Simulation summary

transition-state theory on rev-vdW-DF2//r2SCAN+rVV10 predicts that MoCl5 adsorbed on a full inhibitor layer of butylphosphonic acid (bound by BuPO3H2 + OH* → PC4H10O3* + H2O; 3.4 per nm²) on OH-terminated amorphous SiO2 (4.1 OH nm⁻²) (A = 1.45 nm² per cell) (remark: not checked against measurements; one patch of a glass that a learned potential made; the slab has a lower form; with estimated vibrations) has a log10 of the rate constant of molecular desorption in s⁻¹ (250 °C) of 12.9. transition-state theory on rev-vdW-DF2//r2SCAN+rVV10 gives (dimethylamino)trimethylsilane adsorbed on (NH2 + H)/Si(100)-(2×1) (1 NH2 and 1 H per dimer, all NH2 on the same side of the row) (A = 1.18 nm² per cell) (remark: not checked against measurements) a log10 of the rate constant of molecular desorption in s⁻¹ (150 °C) of 12.6. transition-state theory on optB88-vdW//r2SCAN+rVV10 gives bis(ethylcyclopentadienyl)ruthenium adsorbed on a full inhibitor layer of bis(dimethylamino)dimethylsilane (bound by SiMe2(NMe2)2 + H* → SiC4H12N* + C2H7N; 2.0 per nm²) on OH- and NH-terminated β-Si3N4(0001) (6.0 OH/nm², 6.0 NH/nm²) (A = 1.50 nm² per cell) (remark: not checked against measurements; the slab has a lower form; with estimated vibrations) a log10 of the rate constant of molecular desorption in s⁻¹ (150 °C) of 10.0, a log10 of the rate constant of molecular desorption in s⁻¹ (250 °C) of 11.6 and a log10 of the rate constant of molecular desorption in s⁻¹ (350 °C) of 12.7. transition-state theory on r2SCAN+rVV10 gives tetrakis(dimethylamido)hafnium adsorbed on a full inhibitor layer of benzaldehyde (bound by benzaldehyde → C7H5O* + ½ H2; 2.5 per nm²), less one molecule per cell, on bare Ru(0001) (1.57 nm² cell) (remark: not checked against measurements; the inhibitors move aside, over an unknown barrier; with estimated vibrations) a log10 of the rate constant of molecular desorption in s⁻¹ (150 °C) of 11.5. transition-state theory on ωB97M-V//r2SCAN+rVV10 gives an inhibitor layer of octylphosphonic acid (bound by OctPO3H2 → OctPO3H2*) on OH-terminated amorphous Al2O3 (7.2 OH nm⁻²) (1.11 nm² supercell, coverage of 0.9 molecules/nm²) (remark: r2SCAN+rVV10 missed its lab check on layers' densities and losses; one patch of a glass that a learned potential made; some protons have moved; the slab has a lower form) a log10 of the rate constant of molecular desorption in s⁻¹ (150 °C) of -8.9, a log10 of the rate constant of molecular desorption in s⁻¹ (250 °C) of -2.9, a log10 of the rate constant of molecular desorption in s⁻¹ (350 °C) of 1.2 and a log10 of the rate constant of molecular desorption in s⁻¹ (450 °C) of 4.2. transition-state theory on optB88-vdW//r2SCAN+rVV10 predicts that HfCl4 adsorbed on a full inhibitor layer of acetylacetone (enol) (bound by Hacac + OH* → C5H7O2* + H2O; 3.3 per nm²) on OH-terminated amorphous HfO2 (6.7 OH nm⁻²) (A = 1.19 nm² per cell) (remark: not checked against measurements; one patch of a glass that a learned potential made; the adsorbed precursor has a lower state, perhaps behind a barrier; with estimated vibrations) has a log10 of the rate constant of molecular desorption in s⁻¹ (150 °C) of 11.5 and a log10 of the rate constant of molecular desorption in s⁻¹ (250 °C) of 12.9. transition-state theory on optB88-vdW//r2SCAN+rVV10 gives tetrakis(dimethylamido)hafnium adsorbed on a full inhibitor layer of isopropanol (bound by iPrOH → C3H7O* + ½ H2; 4.0 per nm²), less one molecule per cell, on clean tungsten (110) surface (A = 1.48 nm² per cell) (remark: not checked against measurements; with estimated vibrations) a log10 of the rate constant of molecular desorption in s⁻¹ (150 °C) of 10.1, a log10 of the rate constant of molecular desorption in s⁻¹ (250 °C) of 11.8 and a log10 of the rate constant of molecular desorption in s⁻¹ (350 °C) of 13.0. transition-state theory on r2SCAN+rVV10 gives (2,4-dimethylpentadienyl)(ethylcyclopentadienyl)ruthenium adsorbed on a full inhibitor layer of pyridine (bound by pyridine → C5H4N* + ½ H2; 4.5 per nm²), less one molecule per cell, on clean (100)-oriented TiN surface (A = 1.78 nm² per cell) (remark: not checked against measurements; its electronic state is in doubt; with estimated vibrations) a log10 of the rate constant of molecular desorption in s⁻¹ (150 °C) of 12.1. transition-state theory on rev-vdW-DF2//r2SCAN+rVV10 predicts that (cyclopentadienyl)tris(dimethylamido)hafnium adsorbed on a full inhibitor layer of methanesulfonic acid (bound by MeSO3H → CH3SO3* + ½ H2; 5.4 per nm²) on clean copper (111) surface (A = 1.48 nm² per cell) (remark: not checked against measurements; the reference layer relaxed to a lower form; with estimated vibrations) has a log10 of the rate constant of molecular desorption in s⁻¹ (150 °C) of 12.9.